Simulation summary

Within G0W0@r2SCAN, orthorhombic Cs2NaBr3 in Immm is found to have a calculated smallest vertical QP gap minus fundamental QP gap (G₀W₀ without e–h interaction) of 0.04 eV. Within HSE06, monoclinic Lu2WO6 in C2/c is found to have a net magnetic moment μ of 0.00 Bohr magnetons per atom.